Formula  Symmetry  Theory  Volume per atom [Å³ per atom]
Fe4Ni5PtCu2  I4/mmm  DFT-PBEsol  11
tetragonal Co6TaZrSc4  I4/mmm  DFT-r2SCAN  16